1. parallel-stacked WS₂-on-MoS₂ heterobilayer in the AbA CaC configuration, sites labeled bottom to top, uppercase for anions, layers strained to the same lattice parameter, carriers induced equally by top and bottom gates, Fermi-Dirac occupations at 300 K, frozen geometry: r²SCAN+rVV10 (remark: not checked against measurements) share of the carriers on layer 1 from the bottom with 3×10¹³ holes per cm² 0.45, share of the carriers on layer 2 from the bottom with 3×10¹³ holes per cm² 0.55, share of the carriers on layer 1 from the bottom with 1×10¹³ holes per cm² 0.44, share of the carriers on layer 2 from the bottom with 1×10¹³ holes per cm² 0.56, share of the carriers on layer 1 from the bottom with 0.3×10¹³ holes per cm² 0.43, share of the carriers on layer 2 from the bottom with 0.3×10¹³ holes per cm² 0.57
2. MoH* + H* → Mo* + H₂* on tetragonal MoSi₂ (112), Si-terminated surface: harmonic transition-state theory on optB88-vdW//rev-vdW-DF2 (remark: the same calculation in rev-vdW-DF2 missed its lab check on barriers; probably too high; only an estimate, as no saddle converged) log10 of the forward rate constant in s⁻¹ (200 °C, per site at unit coverages) 6.2, log10 of the forward rate constant in s⁻¹ (300 °C, per site at unit coverages) 7.9, log10 of the forward rate constant in s⁻¹ (400 °C, per site at unit coverages) 9.2, log10 of the backward rate constant in s⁻¹ (300 °C, per site at unit coverages) 12.0
3. In-Ga-Zn oxide (amorphous, 4:1:1 metal atomic ratio), O atom (bonded to 2 In and 1 Ga; 2.86 Å from the defect) at an O vacancy (charge +2; the missing O was bonded to 3 In and 1 Ga; nearest metals In at 2.2 Å, In at 2.3 Å, In at 2.4 Å, Ga at 2.4 Å and In at 3.1 Å): HSE06 on r²SCAN geometries (remark: such values missed their lab check; a learned potential made the glass) quadrupole coupling C_Q of ¹⁷O 4.71 MHz
4. thermal ALD of Cu on Cu(111) from Cu(dmap)2, then B2H6, doses: 10 Pa for 2 s then 100 Pa for 10 s, with 5 s purges, dmap: 1-dimethylamino-2-propoxide: a mean-field microkinetic model on RPBE//rev-vdW-DF2 (worse than guessing on published processes) (remark: this model missed its lab check; the precursor already loosens a ligand as it lands; the model has no sink for the precursor's carbon, so any that stays limits growth; no growth of Cu; that may be false, as this functional puts deposition too far uphill) net Cu growth per cycle (100 °C) 0.00 atoms/nm², net Cu growth per cycle (200 °C) 0.00 atoms/nm²
5. reaction Ru(dmbd)(CO)3(g) + 15 H2O(g) → Ru(s) + 9 CO2(g) + 20 H2(g), dmbd: 2,3-dimethylbutadiene: ωB97M-V with measured sublimation enthalpies (remark: this method missed its lab check) reaction enthalpy at 298 K 5.68 eV
6. Σ35 (513)[11-2] symmetric tilt grain boundary in bcc Mo: r2SCAN (remark: not checked against measurements) work of separation 4.44 J/m²
7. ZrO2 (Pca21), H on O's site, on the 4a site with 3 Zr + 1 O neighbours at a mean 2.23 Å: HSE06 (remark: the carriers may be the host's own; the host's gap may be too narrow; this method missed its lab check) transition level above valence band (+1/-1) 4.91 eV, transition level below conduction band (+1/-1) 0.62 eV
8. In-Ga-Zn oxide (amorphous, 2:1:2 metal atomic ratio), O atom (bonded to 3 Zn; 2.90 Å from the defect) at interstitial H (charge -1; as a hydroxyl; nearest metals Ga at 2.4 Å, Zn at 2.4 Å, Zn at 2.6 Å, Zn at 2.7 Å and Zn at 2.9 Å): r2SCAN (remark: such values missed their lab check; a learned potential made the glass; metals trap two of the electrons, and in HSE06 such forms are almost never as stable as charge +1; includes a lasting rearrangement of the glass) quadrupole coupling C_Q of ¹⁷O 3.84 MHz, field-gradient asymmetry η 0.57
9. β-ZrF₄(1̄11) slab, reaction Zr* + 4 F* + 2 pyridine(g) → Zr vacancy + ZrF4(py)2(g) (py = pyridine) at a top Zr atom (originally bonded to 6 F), 1.80 nm² surface cell: rev-vdW-DF2//r²SCAN+rVV10 (remark: not checked against measurements) overall reaction energy per atom removed 0.12 eV
10. TiCl₄/a-HfO₂, clean amorphous surface, intact molecule, surface coverage 0.84 nm^-2: r²SCAN+rVV10 (remark: not checked against measurements; partly dissociated, with a bond stretched by over 18%; one small patch, and a learned potential made the glass) adsorption energy (negative if bound) -3.17 eV
11. clean RuAl(110) slab, surface Al atom (bonded to 6 Ru and 4 Al, and to As of the adsorbate; level with the adsorbate-free surface's top heavy atom) beside reacted AsH3 (split into AsH (on Al and Ru) and 2 × H (on Ru)), θ = 1.00 nm⁻²: r²SCAN ΔSCF on r²SCAN+rVV10 geometries (remark: its lab check passed, but had no case like this; other products may be lower) core-level Al 2p3/2 binding-energy shift (relative to the substrate's own line) 0.42 eV, initial-state part of the Al 2p3/2 shift (relative to the substrate's own line) 0.57 eV, final-state (screening) part of the Al 2p3/2 shift (relative to the substrate's own line) -0.15 eV
12. NH₂ adlayer on the N-terminated ε-TaN(101̄1) surface, surface cell area 1.12 nm²: optB88-vdW//rev-vdW-DF2 (remark: not checked against measurements; the surface itself rearranges; at best metastable in rev-vdW-DF2; a forced packing, past saturation) mean formation energy per adsorbate (12.5 per nm², against NH3(g) and H2(g)) -0.68 eV